an O vacancy in amorphous InGaZnO4 by HISS (remark: a learned potential made the glass; not checked against measurements) → SD across samples of the long-range migration barrier (from the deepest site), charge +2 0.21 eV
oxygen vacancy (V_O) in a-Ga2O3 by DD-PBE0 (remark: a learned potential made the glass; not checked against measurements) → SD across samples of the long-range migration barrier (from the deepest site), charge +2 0.25 eV